Calculated properties

DFT-LDA run on tetragonal CuSiP2 (I-42d), +2.4% (001) biaxial strain finished: electronic DOS in a window of about ±0.2 eV centered on the Fermi energy = 0.570 states/eV per atom
r²SCAN run on Ca2InN (Cmcm) finished: electronic DOS in a window of about ±0.2 eV centered on the Fermi energy = 0.284 states/eV per atom
GGA-PBE run on WC-type MoN (P-6m2), +2% uniaxial strain along [1-100], other dimensions held finished: electronic DOS in a window of about ±0.2 eV centered on the Fermi energy = 0.577 states/eV per atom, Fermi-surface average of vF = 5.942 10⁵ m/s, strain energy = 7.179 meV atom⁻¹, applied uniaxial stress (σ > 0 for tension) = 11.36 GPa
LAK run on trigonal HgS (P3_121), external pressure of 4 GPa finished: electronic DOS in a window of about ±0.2 eV centered on the Fermi energy = 0.264 states/eV per atom
r²SCAN run on orthorhombic MoFe2B4 (Immm), +2.25% (100) biaxial strain finished: electronic DOS in a window of about ±0.2 eV centered on the Fermi energy = 0.513 states/eV per atom, spin polarization near the Fermi level = -20.27 %, maximum atom-resolved spin moment = 1.580 μB
TPSS run on rock-salt TiN (Fm-3m) finished: electronic DOS in a window of about ±0.2 eV centered on the Fermi energy = 0.421 states/eV per atom, Fermi-surface average of vF = 7.068 10⁵ m/s
GGA-PBE run on BaAu4P2 (R-3m) finished: electronic DOS in a window of about ±0.2 eV centered on the Fermi energy = 0.228 states/eV per atom
r2SCAN+rVV10 run on rhombohedral AgCuNiSn (R3m) finished: electronic DOS in a window of about ±0.2 eV centered on the Fermi energy = 0.395 states/eV per atom
rSCAN run on hexagonal ordered Si0.5Ge0.5 (P6_3/mmc) finished: electronic DOS in a window of about ±0.2 eV centered on the Fermi energy = 0.342 states/eV per atom, Fermi-surface average of vF = 11.58 10⁵ m/s, total energy with respect to the R-3m structure = 460.2 meV atom⁻¹
r²SCAN run on tetragonal BaZrAu4Al4 (P4mm), external pressure of 8 GPa finished: electronic DOS in a window of about ±0.2 eV centered on the Fermi energy = 0.465 states/eV per atom
GGA-PBE run on cubic ScAg2Mg (Fm-3m), -3.6% (110) biaxial strain finished: electronic DOS in a window of about ±0.2 eV centered on the Fermi energy = 0.699 states/eV per atom, Fermi-surface average of vF = 4.818 10⁵ m/s, strain energy = 27.09 meV atom⁻¹, half-trace of the in-plane stress tensor (compression negative) = -6.634 GPa
WC run on VZrS2Se2, 2D form finished: electronic DOS in a window of about ±0.2 eV centered on the Fermi energy = 0.508 states/eV per atom, spin polarization near the Fermi level = 72.71 %, maximum atom-resolved spin moment = 1.004 μB
DFT-LDA run on hcp Ag (P6_3/mmc), relaxed from hcp finished: electronic DOS in a window of about ±0.2 eV centered on the Fermi energy = 0.286 states/eV per atom, Fermi-surface average of vF = 12.91 10⁵ m/s
GGA-PBEsol run on VHfS2Se2, 2D form finished: electronic DOS in a window of about ±0.2 eV centered on the Fermi energy = 0.509 states/eV per atom, spin polarization near the Fermi level = 81.84 %, maximum atom-resolved spin moment = 1.094 μB
DFT-LDA run on cubic MnCo (Pm-3m) finished: electronic DOS in a window of about ±0.2 eV centered on the Fermi energy = 1.038 states/eV per atom, Fermi-surface average of vF = 2.691 10⁵ m/s, spin polarization near the Fermi level = 78.45 %, maximum atom-resolved spin moment = 2.520 μB
GGA-PBE run on trigonal ordered ReS0.5Se1.5 (P3m1), fixed W2SSe3 cell finished: electronic DOS in a window of about ±0.2 eV centered on the Fermi energy = 0.818 states/eV per atom